Calculated properties

We ran r²SCAN (VASP) on In replacing Ag at the coherent twin interface with (111) twin plane in silver (No. 225) (remark: this method missed its lab check) and found that its change in fault energy per 1% of sites, estimated for a dilute random solid solution is -0.6 mJ/m².